ThOsBN (space group P4/nmm)
functional: r2SCAN
magnetic moment: 0.00 Bohr magnetons per atom

NaSrNi₂N₂ (space group Pmmm)
functional: r2SCAN
magnetic moment: 0.00 Bohr magnetons per atom

Sr₂LaSbO₆ (space group P2₁/c)
functional: r2SCAN
magnetic moment: 0.00 Bohr magnetons per atom

Li₅Tl₂ (space group R3̄m)
functional: PBEsol
magnetic moment: 0.00 Bohr magnetons per atom

θ-CuGa₂
functional: r2SCAN
magnetic moment: 0.00 Bohr magnetons per atom

CaGeH (space group R3̄m)
functional: r2SCAN
magnetic moment: 0.00 Bohr magnetons per atom

CsYO2 (space group P63mc)
functional: r2SCAN
magnetic moment: 0.00 Bohr magnetons per atom

Hf₃Rh₅ (space group Pbam)
functional: r2SCAN
magnetic moment: 0.00 Bohr magnetons per atom

ThRhC₂ (space group Amm2)
functional: r2SCAN
magnetic moment: 0.00 Bohr magnetons per atom

Sn₂SeBr₂ (space group C2/m)
functional: r²SCAN+rVV10
magnetic moment: 0.00 Bohr magnetons per atom

YTiO₃Cl (space group C2/m)
functional: r2SCAN
magnetic moment: 0.00 Bohr magnetons per atom

strontium stannate (SrSnO₃) (space group R3̄)
functional: HSE06
magnetic moment: 0.00 Bohr magnetons per atom

Ba₄Pd₃Si₅ (space group Pmm2)
functional: r2SCAN
magnetic moment: 0.03 Bohr magnetons per atom

ordered SnSe₀.₅S₁.₅ (space group R3̄m)
functional: r2SCAN
magnetic moment: 0.00 Bohr magnetons per atom

NaLi3Pd2H6 (space group Pmm2)
functional: r2SCAN
magnetic moment: 0.00 Bohr magnetons per atom

TaMoS₄ (space group Pm)
functional: r2SCAN
magnetic moment: 0.00 Bohr magnetons per atom